Calculated properties

formula, system, theory, remark, quadrupole coupling C_Q of ¹⁷O [MHz], field-gradient asymmetry η
melt-quenched amorphous InGaZnO4 (quench rate 270 K/ps), "O atom (bonded to 3 In and 1 Zn at 2.09 to 2.35 Å), pristine structure from quench run 5", r²SCAN, such values missed their lab check; a learned potential made the glass, -3.58, 0.38